Calculated properties

crystal	case	theory	remark	result
surface-hydroxylated α-Al₂O₃(0001) with bridge-bonded OH at an areal density of 15.3 nm⁻²	band of the bend of OH bonded to two Al (the 4th highest in wavenumber of 4 such; one mode per cell) at the reacting site after the step O-H* + O-HfCl3* → (O)2HfCl2* + HCl (earlier: HfCl4 binds at O-H and loses Cl as HCl), A_cell = 1.4 nm²	rev-vdW-DF2	such values missed their lab check in r2SCAN+rVV10; the product may have lower forms; less sure, as it couples to atoms that were held	vibrational frequency in the harmonic approximation 749 cm⁻¹
GaN(0001), with H on three in four of the top Ga atoms	band of the Ga-H stretch of GaH bonded to three N (9 modes per cell), A_cell = 1.0 nm²	GGA-PBEsol	the slab has an unscreened polarization field	ω_harm (intensity-weighted mean) 1959 cm⁻¹
bare Ru(0001) surface	band of the up-and-down vibration of H bonded to three Ru (one mode per cell) at the reacting site after the step N2H4 → NHNH2* + H* (N2H4 dissociates at a bond to H), A_cell = 1.0 nm²	rev-vdW-DF2	such values missed their lab check in r2SCAN+rVV10; the product may have lower forms	vibrational frequency in the harmonic approximation 1104 cm⁻¹
c-In₂O₃	nitrogen on the oxygen site paired with silicon on the indium site, charge 0, C1 symmetry, local vibrational mode: the 3rd highest of 7 found about its light atoms	PBEsol at r2SCAN's lattice	its lab check passed, but had no case like this; the structure may be metastable in r2SCAN	vibrational frequency in the harmonic approximation 680 cm⁻¹
Cl-passivated Si(001)-2×1	band of the symmetric Ge-H stretch of GeH3 bonded to Ge (one mode per cell) at the reacting site after the step GeH4(g) + Cl* → GeH3* + HCl(g) (at a surface Ge atom next to Si), A_cell = 2.4 nm²	GGA-PBEsol	the product may have lower forms	vibrational frequency in the harmonic approximation 2092 cm⁻¹
amorphous SiO₂ surface carrying 2.1 × 10¹⁴ OSi(CH3)3/cm² and 2.1 × 10¹⁴ OH/cm²	band of the Si-O stretch of OH bonded to Si (mixed with the bend of OH bonded to Si; motion of the slab's own bonds; one mode per cell), A_cell = 1.5 nm²	rev-vdW-DF2	such values missed their lab check in r2SCAN+rVV10; one small patch, and a learned potential made the glass	vibrational frequency in the harmonic approximation 896 cm⁻¹
gaseous SiOF2⁻	doublet, anion of: difluorooxosilicon	ωB97X-D3(BJ)	-	harm. freq. (mode 1/6, ascending) 303 cm⁻¹; harm. freq. (mode 2/6, ascending) 306 cm⁻¹; harm. freq. (mode 3/6, ascending) 409 cm⁻¹; harm. freq. (mode 4/6, ascending) 716 cm⁻¹; harm. freq. (mode 5/6, ascending) 758 cm⁻¹; harm. freq. (mode 6/6, ascending) 1138 cm⁻¹
β-Si₃N₄(0001) with NH₂ and NH coverages of 6.0 and 6.0 nm⁻²	band of the torsion of NH2 bonded to N (mixed with the skeletal bend at Mo bonded to four F and two N; one mode per cell) at the reacting site after the step N-MoF5* + N2H4 → N-MoF4(NHNH2)* + HF (earlier: MoF6 binds at N-H and loses F as HF; one surface proton had also moved), A_cell = 1.5 nm²	rev-vdW-DF2	such values missed their lab check in r2SCAN+rVV10; the product may have lower forms; less sure, as it couples to atoms that were held	vibrational frequency in the harmonic approximation 291 cm⁻¹
gaseous V(O)H2⁺	triplet, rearranged, cation of: dihydridooxovanadium	ωB97X-D3(BJ)	-	harm. freq. (mode 1/6, ascending) 188 cm⁻¹; harm. freq. (mode 2/6, ascending) 233 cm⁻¹; harm. freq. (mode 3/6, ascending) 595 cm⁻¹; harm. freq. (mode 4/6, ascending) 905 cm⁻¹; harm. freq. (mode 5/6, ascending) 1192 cm⁻¹; harm. freq. (mode 6/6, ascending) 4116 cm⁻¹
bare Co(0001) surface	band of the rock of CH2 bonded to C and S (mixed with the rock of CH3 bonded to C; one mode per cell) at the reacting site after the step EtSH → SEt* + H* (EtSH dissociates at a bond to H), A_cell = 0.8 nm²	r2SCAN+rVV10	such values missed their lab check in r2SCAN+rVV10; the product may have lower forms	vibrational frequency in the harmonic approximation 760 cm⁻¹; harmonic frequency of the deuterated isotopologue (D replacing H) 561 cm⁻¹
m-ZrO₂	oxygen self-interstitial, charge +2, C1 symmetry, local vibrational mode: the only one	r²SCAN	its lab check passed, but had no case like this; may lie within the host's longitudinal optical band	vibrational frequency in the harmonic approximation 840 cm⁻¹; harmonic LVM frequency with the defect's ¹⁶O replaced by ¹⁸O 817 cm⁻¹
gaseous CrOF2⁻	quartet, anion of: difluorooxochromium	ωB97X-D3(BJ)	-	harm. freq. (mode 1/6, ascending) 133 cm⁻¹; harm. freq. (mode 2/6, ascending) 168 cm⁻¹; harm. freq. (mode 3/6, ascending) 242 cm⁻¹; harm. freq. (mode 4/6, ascending) 531 cm⁻¹; harm. freq. (mode 5/6, ascending) 612 cm⁻¹; harm. freq. (mode 6/6, ascending) 975 cm⁻¹